DFT results

formula	space group	case	functional	remark	result	measured
Cu4La3P4	Immm	V(P)^0 center (5-fold site), 33-atom cell	DFT (LDA)	-	density of states within about 0.4 eV of the Fermi level 0.409 states/eV per atom	-
Zn5Au6Mg(001) slab	Immm	19.7 Å film	DFT (r2SCAN)	-	calculated band gap 0.0 eV	-
Al4RhIr2Ti(11-20) slab	R-3m	10.7 Å film	DFT (LDA)	not the ground state	net moment 0.0 μB/atom	-
Ba8Sb4OH2	I4/mmm	neutral H vacancy, 30-atom cell	DFT (r2SCAN)	-	net spin moment of the cell 1 μB; largest spin moment on one atom 0.084 μB	-
MnBa3N3(0001) slab	P63/m	5.4 Å film	optPBE-vdW	doubtful	work function 2.6 eV	-
cadmium silicon phosphide (CdSiP2)	I-42d	-	MS1	-	energy of formation -0.2 eV/atom	formation enthalpy -108.8 kJ/mol
Cd2P3I(010) slab	C2/c	9.3 Å film	optB86b-vdW	-	electron affinity 4.5 eV	-
In6Mg6Sr	C2/m	-	DFT (r2SCAN)	-	density of states within about 0.4 eV of the Fermi level 0.357 states/eV per atom	-